DFT results

At the DFT-r2SCAN level, Li₅NBr₂ in No. 71 shows an elastic stiffness constant C11 of 79.7 GPa, an elastic stiffness constant C12 of 17.7 GPa, an elastic stiffness constant C13 of 10.4 GPa, an elastic stiffness constant C22 of 48.7 GPa, an elastic stiffness constant C23 of 14.4 GPa and an elastic stiffness constant C33 of 47.9 GPa.
At the DFT-r2SCAN level, Al₂GaSr₂ in No. 12 shows a mean Bader atomic volume of strontium of 22.4 Å³, a mean Bader atomic volume of gallium of 38.1 Å³ and a mean Bader atomic volume of aluminum of 31.4 Å³.
At the DFT-HSE06 level, NpKRb₂O₅ in No. 71 shows a calculated minimum vertical gap between the valence and conduction bands of 3.13 eV, a bandgap calculated with spin–orbit coupling (SOC) of 2.60 eV and a calculated lowest direct bandgap including spin-orbit interaction of 2.73 eV.
According to DFT-r2SCAN, AlBa₂Te₃O₁₂ in No. 166 has a R at λ = 450 nm of 10 %, a R at λ = 550 nm of 8 %, a R at λ = 633 nm of 6 % and a R at λ = 650 nm of 5 %.
At the r2SCAN+U level, UCdCsI₆ in No. 149 shows an energy separation to the next valence band of the same spin of 0.00 eV and an energy offset to the valence-band maximum of the other spin channel of 1.47 eV.
At the DFT-r2SCAN level, AlZn₃Pt₄Y₂ in No. 115 shows a partial DOS of Y 4d states at E_F per eV and Y atom of 0.76, a partial DOS of Pt 5d states at E_F per eV and Pt atom of 0.21, a partial DOS of Zn 3d states at E_F per eV and Zn atom of 0.015 and a partial DOS of Al 3p states at E_F per eV and Al atom of 0.55.
At the r2SCAN+U level, Mo₂Mg₄O₉ in No. 15 shows a magnetization of 0.15 T.
According to r2SCAN+rVV10, CaNa₃K₃I₈ in No. 166 has a V/N of 39 Å^3/atom.
At the DFT-r2SCAN level, CuYBaSi₃ in No. 69 shows a Re(ε) at 633 nm of 6.4 and an imaginary part of the dielectric function at 633 nm of 16.
At the DFT-r2SCAN level, β-rubidium oxalate shows a m*_DOS (electrons) of 1.6 m₀, a conduction-band effective DOS at room temperature of 5.2e+19 cm^-3, an energy difference between the first and second conduction bands of 0.03 eV, a hole effective mass m_h* of 6.2 m₀, a m_h* (DOS) of 8.7 m₀ and an effective density of states in the valence band at room temperature of 6.4e+20 cm^-3.
At the DFT-r2SCAN level, Zn₃Pd₂Y in No. 191 shows an elastic stiffness constant C11 of 171 GPa, an elastic stiffness constant C12 of 77.1 GPa, an elastic stiffness constant C13 of 91.0 GPa, an elastic stiffness constant C33 of 205 GPa and an elastic stiffness constant C44 of 44.9 GPa.
At the r2SCAN+rVV10 level, GdO₂H₂Br in No. 11 shows a principal EFG component V_zz at the Gd site of 15.8 ×10²¹ V/m², an asymmetry parameter η of the Gd EFG tensor of 0.11, an unsigned quadrupole coupling constant (QCC) of Gd of 486 MHz, a highest-frequency Gd NQR line of 244 MHz, a principal EFG component V_zz at the Br site of 8.47 ×10²¹ V/m² and an asymmetry parameter η of the Br EFG tensor of 0.78.